Computed values

amorphous SiO₂ surface with a Si-CH₃ density of 4.1 nm⁻², reaction Mo(PhEt)2 → Mo(PhEt)* + PhEt (Mo(PhEt)2 = bis(ethylbenzene)molybdenum), slab cell with a surface area of 1.45 nm²; optB88-vdW//r2SCAN+rVV10 (remark: r2SCAN+rVV10 missed its lab check on barriers; a higher saddle may lie on the way; a lower path may exist; an unconfirmed saddle; may include the release of crowding strain; one patch of a glass that a learned potential made; the slab may have a lower form); activation barrier (from the adsorbed state) 1.66 eV; transition-state energy (relative to the separated reactants) 0.70 eV
bare TiN(100) slab, reaction Cu(dmap)2 → Cu(dmap)* + dmap* (Cu(dmap)2 = bis(1-dimethylamino-2-propoxo)copper), slab cell with a surface area of 1.78 nm²; RPBE//r2SCAN+rVV10 (remark: r2SCAN+rVV10 missed its lab check on barriers; a higher saddle may lie on the way; a lower path may exist; a structure isn't fully relaxed; the adsorbed molecule has a nearly broken bond); activation barrier (from the adsorbed state) 0.43 eV